Compound  Space group  Case  Theory  Remark  Electron affinity (EA) [eV]
CuMoO4  Cmcm  (110) surface, 4.8 Å film  HSE06  doubtful  5.61
Cs2MgBr4  I4/mmm, No. 139  (100)-oriented surface, 10.7 Å thin film  LDA  -  2.20
double perovskite Ba2HoNbO6  -  (110)-oriented surface, 5.9 Å thin film  r2SCAN  -  2.49
Ba2AuN2  C2/c, No. 15  (010)-oriented surface, 4.3 Å thin film  r2SCAN+D4  -  1.60
Tl2PtCl5Br  I4mm, No. 107  (100)-oriented surface, 13.8 Å thin film  HSE06  -  4.91
SiTe  C2, No. 5  nanosheet, 3-layer  HSEsol  doubtful: this k-mesh is coarse for a metal  3.59
BaTeSe2  C2/c, No. 15  (001)-oriented surface, 7.2 Å thin film  rVV10  -  4.26
Ca2MnBr6  -  sulfur on the bromine site (S_Br) (next to 2 Ca and 1 Mn) in a sheet, 1 in every 18 substituted  PBEsol  doubtful  5.41